Computed values

We ran r²SCAN on tetragonal Mo1 Na1 O6 W1 [P4mm, #99] and found that its magnetization M is 0.00 μB per atom.